Calculated properties

Formula & Case & Functional & Remark & ⁷¹Ga quadrupolar coupling constant C_Q [MHz] & Quadrupole asymmetry parameter η \\
\hline
underdense amorphous InGaZnO$_4$ of density 4.75 g/cm³ & Ga atom (bonded to 4 O; 3.05 Å from the defect) at interstitial H (charge -1; as a hydroxyl; nearest metals Ga at 2.3 Å, In at 2.6 Å, Zn at 3.0 Å, Ga at 3.1 Å and In at 3.1 Å) & r²SCAN & such values missed their lab check; a learned potential made the glass; metals trap two of the electrons, and in HSE06 such forms are almost never as stable as charge +1 & -13.8 & 0.66 \\